Simulation summary

| formula | space group | method | V/N [A^3/atom] |
|---|---|---|---|
| Ag2Si | R-3m | r²SCAN+rVV10 | 17.1 |